Simulation summary

According to r²SCAN, the TaNb₂N₃ (202̄1) surface (P6̄m2) has a surface energy per unit area of 2.96 J/m^2.
At the LDA level, ScZr₁₇Cu₆Ga₂Si₂₈S₃ (Amm2) shows an atomic volume of 15.8 A^3/atom.
According to r²SCAN, TiFe₃Co₈Si₄ (Pm3̄m) has a bulk elastic modulus of 227 GPa.
At the r2SCAN+rVV10 level, Na4Si3B3O12Br (P-43n) shows a shear modulus μ of 48 GPa and a Young's modulus E of 124 GPa.
According to r2SCAN+rVV10, against HSE06's band edges, a Ge_As center in As₂O₅Te (C2/c) has a donor CTL below the CB minimum of 2.42 eV, an acceptor ionization energy of 1.60 eV and a deepest defect level measured from the nearest band edge of 1.60 eV.
According to HSE, MgZnS₂ (P3m1) has a calculated electronic band gap of 3.32 eV.
At the r²SCAN level, Y₃Ga₄IrO₁₂ (Ia3̄) shows a magnetic moment per atom of 0.00 μB per atom.
At the r²SCAN level, CaY₄O₄TeF₄ (P4/mmm) shows an atomic volume of 15.4 A^3/atom.
At the r2SCAN+rVV10 level, Cs₂GeSe₃ (P2₁/c) shows an equilibrium crystal shape (ECS) elongation of 1.02, a flatness of the minimum-surface-energy crystal shape of 1.4, a Wulff area ratio A_{hkl}/A_total for the dominant form of 32 %, a weighted surface energy γ̄ (Wulff shape) of 0.22 J/m^2, an E_form (5 nm NP) of -0.968 eV per atom and a degree of sphericity of the equilibrium crystal habit of 0.90.
According to r²SCAN, the Mg₂ZnTe₃ (100) surface (Cmc2₁) has a surface energy per unit area of 0.30 J/m^2.
According to r²SCAN, Ge₂Ru₃O₁₀ (P4̄2₁m) has a calculated density of 6.70 g/cm3, an E_hull (compound itself excluded from the hull) of 8 meV atom⁻¹ and a cohesive energy per atom of 5.11 eV per atom.
At the r²SCAN level, NaLi₃O₂ (Ia3̄) shows a calculated density of 2.15 g/cm3, an E_hull (compound itself excluded from the hull) of 74 meV atom⁻¹ and a cohesive energy per atom of 3.67 eV per atom.
At the r2SCAN+rVV10 level, Mg₂SnSiP₄ (P1) shows a shear modulus μ of 32 GPa and a Young's modulus E of 84 GPa.
At the r²SCAN level, Ni9Au2O13 (Cm) shows a formation energy from the elements of -0.95 eV per atom.
According to r2SCAN+rVV10, In2GeTeSe (P3m1) has a magnetic moment per atom of 0.00 μB per atom.
According to r²SCAN, YHfGe2 (Pmn21) has a calculated electronic band gap of 0.00 eV.